V₁₂ZnGa₃ [Pmmm, orthorhombic] by DFT (r2SCAN) → net magnetization 0.42 T, spin polarization at the Fermi level -36 %